First-principles data

When Mg substituting for Al at the Σ3 (111)[1-10] symmetric tilt grain boundary in CsCl-type RuAl (1.62 solute atoms per nm²) is calculated with GGA-PBEsol (remark: not checked against measurements), the segregation energy relative to the equivalent site in bulk RuAl (negative if bound), most stable site is -1.00 eV.